DFT results

Au₄TiHf₃ (space group Fmm2, #42) was studied in r2SCAN (remark: doubtful: two programs disagree under PBEsol), where its D(E) averaged from about 0.4 eV below to about 0.4 eV above E_F equals 0.583 states/eV per atom, its maximum local spin moment equals 1.342 Bohr magnetons and its mixing enthalpy with respect to Pmma TiAu and Pmma HfAu equals -44.72 meV atom⁻¹.